{"compound": "MgV2Pd9", "space_group": "P4/mmm", "method": "r²SCAN", "Fermi-level DOS projected onto V 3d orbitals (per eV per V atom)": 1.62, "Fermi-level DOS projected onto Pd 4d orbitals (per eV per Pd atom)": 0.59}
{"compound": "YFeRuSi2", "space_group": "#119", "method": "r²SCAN", "average iron spin moment with its induced spin polarisation included [μB]": 2.45}